Computed values

r2SCAN on r2SCAN+rVV10 geometries predicts that a surface N atom (bonded to 2 Si, and to Al of the adsorbate; 1.4 Å below the adsorbate-free surface's top heavy atom) beside the adsorbed product of the step N-H* + AlMe2(OiPr) → N-AlMe(OiPr)* + CH4 on NH<sub>2</sub>/NH-terminated β-Si<sub>3</sub>N<sub>4</sub>(0001) with 6.0 NH<sub>2</sub> nm⁻² and 6.0 NH nm⁻² (at a coverage of 0.67/nm²) (remark: the product may have lower forms) has a ground-state partial charge on N from Bader analysis of -2.32 e and a Bader charge of N with the core hole (hole charge included) of -1.72 e.